- orthorhombic tungsten phosphide, +3% biaxial strain in the (001) plane: r2SCAN longest distance from W to its first shell of neighbours 2.558 Å, strain normal to the (001) plane -2.246 %
- MgCdZn₂O₄ (P4̄2m, No. 111): PBEsol electron effective mass 0.16 m_e
- SrLaAgSSe2 (Cmcm): PBEsol (remark: without LO-TO splitting) highest zone-center phonon 246 cm-1
- TiRhP (P6̄2m, No. 189): WC density of states within about 0.2 eV of the Fermi level 0.572 states/eV per atom
- FeBiO4 (Cmmm): PBEsol computed band gap 0.00 eV
- In₅GaAs₃PSb₂ (P1, No. 1), -2.4% biaxial strain in the (010) plane: PET-MAD-S 1.6 (machine-learned potential) lowest optical phonon at the zone centre (negative if imaginary) 42.81 cm⁻¹
- IrZnGa (P6̄2m, No. 189): r2SCAN lattice constant a 7.111 Å, lattice constant c 2.991 Å, density 12.45 g/cm³, mean distance to the nearest neighbour 2.583 Å
- Ta₂PdSi₂ (Immm, No. 71): LDA formation energy -0.62 eV/atom
- InGaB₂N₄ (I4̄2m, No. 121): HSE06 computed band gap 3.30 eV
- W2AlNi (Pmm2): PBEsol density of states within about 0.2 eV of the Fermi level 0.900 states/eV per atom, mean Fermi velocity 2.660 10⁵ m/s, Drude plasma energy (mean over directions) 4.230 eV, resistivity times mean free path, ρλ (mean over directions) 9.489 10⁻¹⁶ Ω m²
- ε-tetramanganese nitride, +1% uniaxial strain along [001]: HSE06 (remark: without LO-TO splitting) highest zone-center phonon 561 cm-1
- AgBO₂ (silver metaborate) (C2/c, No. 15): rev-vdW-DF2 hole mass (harmonic mean over directions) 1.844 m_e, shear modulus (Hill average) 24.57 GPa, Young's modulus (Hill average) 67.00 GPa, energy relative to the C2/m structure -2.26 meV/atom, Poisson's ratio (Hill average) 0.364